The reaction Mg* + 2 Cl* + NH3(g) → Mg vacancy + MgCl2(NH3)(g) at a top Mg atom (originally bonded to 5 Cl) on MgCl2(10-14) surface (simulation cell with a 1.56 nm² cross-section parallel to the surface) was studied in HSE06-D3(BJ)//r2SCAN+rVV10 (remark: not checked against measurements), where its overall energy of reaction per atom etched equals 2.19 eV.

A Si atom (bonded to 3 O at 1.64 to 1.67 Å and 1 Si at 2.49 Å; 1.5 Å from the defect's centre; 5.5 Å into the amorphous SiO2 from the interface) at an O vacancy (charge 0; 4.4 Å into the amorphous SiO2 from the interface) in a stack of SiO2 on InGaZnO4 (both amorphous, model 2) was studied in hybrid DFT (HSE06) (remark: one small model of the interface), where its ground-state intrinsic atomic orbital (IAO) charge on the silicon atom equals 1.31 e.

Within DFT (r2SCAN), substitutional Si on the Ni sublattice at the Σ5 (210)/[001] STGB in fluorite NiSi2 (substituting on the most open Ni site, one antisite atom per 1.30 nm²) (remark: not checked against measurements; the antisite atom relaxes over 1 Å off that site) is found to have an impurity segregation energy with respect to a substitutional lattice site in bulk NiSi2 (negative if bound) of -1.54 eV.

Within HSE06 on r2SCAN geometries, the I2 stacking fault on (0001) in a random wurtzite Al0.833Y0.167N alloy (segregation not included) (remark: the same calculation in r2SCAN missed its lab check; one plane may not have kept its fault) is found to have a stacking fault energy of 347 mJ/m².

An H atom (neighbours In at 1.84 Å (which has 4 O), In at 1.91 Å (5 O); nearest O at 2.52 and 2.77 Å) at an O vacancy holding one H (charge 0; as H on metal; the missing O was bonded to 2 In, 1 Ga and 1 Zn; nearest metals In at 2.0 Å, In at 2.0 Å, In at 2.6 Å, In at 3.3 Å and Ga at 3.5 Å) in a-In–Ga–Zn–O with cation ratio In:Ga:Zn = 5:1:3 was studied in LAK on r2SCAN geometries (remark: not checked against measurements; a learned potential made the glass; the structure isn't a minimum in HSE06; it may ionize in a larger cell; this form is never the stable one in HSE06), where its Fermi contact term of the ¹H hyperfine interaction equals 29.6 MHz, its ¹H hyperfine coupling tensor principal component (smallest in magnitude) equals 28.2 MHz, its A_mid(¹H) (hyperfine principal value of intermediate magnitude) equals 28.5 MHz and its ¹H hyperfine coupling tensor principal component (largest in magnitude) equals 32.2 MHz.

Pd-for-Mo substitution in a freestanding 2H-phase MoS2 monolayer was studied in hybrid DFT (HSE06) (remark: such values missed their lab check), where its ε(2+/+) − E_v equals -0.46 eV, its E_c − ε(2+/+) equals 2.68 eV, its charge-state transition energy E(+2/+1) on the absolute vacuum scale equals -6.84 eV, its ε(+/0) − E_v equals 0.52 eV, its donor ionization energy (+/0) equals 1.70 eV and its charge-state transition energy E(+1/0) on the absolute vacuum scale equals -5.86 eV.

Within HSE06 on r2SCAN+rVV10 geometries, monoclinic (P21/c) Hf0.5Zr0.5O2 with Y on 12.5% of the cation sites and Nb on 12.5% of the cation sites (stress-free, one quasi-random Hf12Zr12Y4Nb4O64 cell) (remark: not checked against measurements) is found to have a shift of the highest occupied level from its position in the polar Pca2_1 phase, using anion alignment of -0.01 eV and a conduction band minimum relative to that of the polar Pca21 phase (aligned at the anions) of -0.18 eV.

Within r2SCAN+rVV10//rev-vdW-DF2, CH2N* on Al-terminated θ-CuAl2(001) with 8.2 N* per nm² already present (1.46 nm² of surface per periodic cell) (remark: the same calculation in rev-vdW-DF2 missed its lab check on clean surfaces; the surface itself rearranges; the layer rearranges into a higher form than its reference, and a lower one may exist; the search may have missed a lower arrangement of the layer; may include a further rebuilding of the surface) is found to have a formation energy (gas-phase references: CH4, NH3, H2) of 0.20 eV and a ΔΔE_ads vs. clean surface (positive = weaker binding) of -0.44 eV.

Within LC-ωPBE-D3(BJ)/SMD//B3LYP-D4, the breaking of the Ga-N bond in a cluster model of GaN, GaCl2(H2O)-NH2, on reaction with H3PO4 in the aqueous phase (3 extra explicit H2O, [etchant] = 1 M, incoming ligand coordinates to the metal first) (remark: this method missed its lab check; includes the metal's uptake of water; the metal may hold too few waters) is found to have a complexation free energy at 25 °C (reactant complex minus separated reactants) of 19.7 kJ/mol, a G_rel of the intermediate after coordination of a new non-water ligand to the metal and before bond cleavage (25 °C, reference: separated reactants) of -7.4 kJ/mol, a Gibbs energy of the Ga–N cleavage transition state (TS2) at 25 °C measured from the reactants at infinite separation of 56.6 kJ/mol and a product-complex free energy at 25 °C, referenced to the free reactants of -15.9 kJ/mol.

Within B2GP-PLYP-D3(BJ)//ωB97X-D3(BJ), gaseous Rh(O2CH)2 (name: bis(formato)rhodium) (remark: not checked against measurements) is found to have a vertical IE of 9.38 eV, an EA_v of 1.97 eV, an electron affinity (adiabatic) of 2.04 eV and a vertical photodetachment energy of the anion of 2.28 eV.

Within PBE0-D3(BJ)/SMD//B3LYP-D4, OH⁻-induced B–O cleavage of the anionic cluster [B(OH)2F-OSiH3]⁻ (a borosilicate glass model) in water (extra explicit H2O: 3, etchant: 1 mol/L, mechanism: dissociative) (remark: this method missed its lab check; continuum solvation is poor at so high a charge) is found to have a complexation free energy at 25 °C (reactant complex minus separated reactants) of 32.2 kJ/mol, a Gibbs energy of the first transition state relative to the separated reactants (B-O breaks, 25 °C) of 74.2 kJ/mol, a ΔG of INT relative to isolated reactants at 25 °C (bond broken, vacated site empty) of 31.7 kJ/mol, a ΔG(TS2) vs. separated reactants (B–O formation, 2 H transfers, 25 °C) of 73.8 kJ/mol and a product-complex free energy at 25 °C, referenced to the free reactants of 5.9 kJ/mol.

Within B2GP-PLYP-D3(BJ)//ωB97X-D3(BJ), gas-phase IrBr(CO)3 fragmenting into Ir(CO)3 and atomic bromine (remark: not checked against measurements) is found to have a bond cleavage energy at 0 K of 3.54 eV.

Within DFT (r2SCAN), Al_Si at the (111) CTB in SiC in F-43m (rotational twin, charge state -1) is found to have an aluminum Bader net charge at the nearest site to the fault plane of 2.40 e, a nearest-neighbour distance of Al at the site closest to the fault plane of 1.975 Å, an aluminum Bader net charge away from the fault (bulk-like site) of 2.40 e and an Al nearest-neighbour distance far from the fault plane of 1.973 Å.

Within DFT-LDA, wurtzite-structure Al0.67Sc0.33N with 12.5% of its cation sites occupied by Y (fully relaxed, single Al26Sc16Y6N48 SQS) (remark: the same calculation in r2SCAN+rVV10 missed its lab check) is found to have an optical dielectric constant normal to the c-axis of 5.77 and a high-frequency dielectric constant parallel to the c axis of 6.05.

The band of the Si-O stretch of O bonded to Hf and Si (mixed with the Si-O stretch of OH bonded to Si; motion of the slab's own bonds; the higher in wavenumber of 2 such; one mode per cell) at the reacting site after the step O-H* + O-Hf(C5H5)(NMe2)2* → (O)2Hf(C5H5)(NMe2)* + HNMe2 (earlier: HfCp(NMe2)3 binds at O-H and loses NMe2 as HNMe2) on amorphous SiO2 surface with 4.1 OH groups per nm² (cell covering 1.5 square nanometres) was studied in rev-vdW-DF2 (remark: not checked against measurements; one small patch, and a learned potential made the glass; the product may have lower forms), where its integrated IR absorption intensity per cell, polarised along the surface normal equals 440 km/mol.

Within r2SCAN+rVV10, the reaction HfCl4 → HfCl3* + Cl* on bare Mo(110) (1.12 nm² cell) (remark: an unconfirmed saddle) is found to have a d_TS(Hf–Cl) of the bond cleaved in the reaction of 3.17 Å and a lower bound on ν_imag of the transition state of 25 1/cm.